lead(IV) sulfide (#140) was studied in HSE06, where its calculated bandgap energy equals 0.5 eV.
When HgGa2S4 (I-4) is measured, the band gap is 2.84 eV (single crystal, photoelectric measurements). Within HSE06, defect chalcopyrite HgGa2S4 (I-4) is found to have a calculated bandgap energy of 2.7 eV.
strontium zirconate (#127) was studied in r2SCAN, where its calculated bandgap energy equals 3.8 eV.
Within r2SCAN, Ba2YCuS4 (#12) is found to have a calculated bandgap energy of 1.0 eV.